{"compound": "monoclinic (P21/c) ZrO2 with Sn on 6.25% of the cation sites", "system": "clamped to the polar phase's (001) plane at -2% biaxial strain, in its own lowest orientation, one quasi-random Zr30Sn2O64 cell", "method": "r²SCAN+rVV10", "effective coordination number of Sn": 6.4, "mean bond length of Sn [Å]": 2.093, "effective coordination number of Zr": 6.6, "mean bond length of Zr [Å]": 2.124, "effective coordination number of O": 3.4, "mean bond length of O [Å]": 2.122}
{"compound": "antipolar orthorhombic (Pbca) Hf0.5Zr0.5O2 doped with 6.25 cat.% Sn", "system": "on a (111) polar-phase template at +2% epitaxial strain, in its own energetically favored orientation, one Hf15Zr15Sn2O64 quasirandom configuration", "method": "r²SCAN+rVV10", "effective coordination number of Sn": 6.8, "mean bond length of Sn [Å]": 2.146, "effective coordination number of Hf": 6.8, "mean bond length of Hf [Å]": 2.151, "effective coordination number of Zr": 6.8, "mean bond length of Zr [Å]": 2.164}